C-type Y$_2$O$_3$, zirconium–zirconium defect pair (Zr$_\text{Y}$–Zr$_\text{Y}$), Y site (6 × O, 2.25–2.33 Å), q = 0 by r2SCAN meta-GGA (remark: such values missed their lab check, which had only other elements) -> initial-state Y 3d core-level binding energy shift relative to the pristine crystal for an atom 3.0 Å from the defect center 0.12 eV, Y 3d binding-energy shift from the defect-free crystal in the initial-state approximation (average of 2 atoms 4.0 Å from the defect center) 0.08 eV